Computed values

- BaPtPdAl₂ (Cmme), Rb_Ba center, on 1 of 6 sublattice sites: HSE (remark: doubtful: it includes the strain energy of another functional's geometry) substitutional energy 1.98 eV
- Ba₂InGaBi₂ (Pm): r²SCAN electron band mass 0.41 m0